First-principles data

r2SCAN predicts that the TiPdGe (10-10) surface [P-62m, hexagonal] (7.6 Å thin film) has a work function of 4.34 eV. AM05 gives the Hg2AsI (11-20) surface [R3m, rhombohedral] (8.9 Å thin film) (remark: doubtful: it includes the strain energy of another functional's geometry) a surface energy of 0.04 J/m². r2SCAN gives a Sn_Sb center in dicopper antimonide (Cu2Sb) [P4/nmm, tetragonal] (with 25% tin) a density of states within about 0.4 eV of the Fermi level of 0.292 states/eV per atom. RPBE predicts that the (001) surface of RhSi [P21/c] (10.2 Å film) (remark: doubtful: it includes the strain energy of another functional's geometry) has a surface energy of 1.33 J/m². PBE predicts that a Cd_i^× center in Cd3SSeTe [P3m1, trigonal] (36-atom supercell, elemental reference states) has a formation energy of 1.38 eV. PBE+D3 gives SiCO4 [C2221] an electron effective mass of 0.77 electron masses. PBE predicts that the ordered Mg0.5Zn0.5Se (11-20) surface [P3m1, trigonal] (6.2 Å thin film) has an electron affinity of 3.52 eV. MACE-MPA-0+D3(BJ) (machine-learned potential) gives an ultrathin sheet of 3R-tungsten disulphide [R3m, rhombohedral] (3L) a cleavage energy of 0.49 J/m². PBEsol predicts that ordered Mg0.4Zn0.6O [Cm, monoclinic] has a formation energy of -1.97 eV per atom. MACE-MPA-0 (machine-learned potential) gives a Cu_Ni center in CrB-type nickel monoboride (substitution level 1/12) a substitution energy of 1.16 eV. PBEsol predicts that ordered Cs0.75Rb0.25H [Pm-3m, cubic] has a formation energy of -0.19 eV per atom. PW91 gives a Sn_As center (site 5 of 5) in Ga3Al3PAs5 [P3m1, trigonal] (with 20% tin) (remark: doubtful) a net spin moment of the cell of 0.272 μB and a largest spin moment on one atom of 0.063 μB.